First-principles data

zinc-blende GaSb in F-43m, interstitial Ru, in the growth that favours it most, with chemical potentials relative to the elements of -0.71 eV for Ru by r2SCAN+rVV10 with HSE06 band edges (remark: an unsure finite-size correction; a lower state may be missing; the guest may have taken a host atom's site; not checked against measurements) → ΔE<sub>f</sub>(q = +2) with the Fermi energy at the VBM 2.89 eV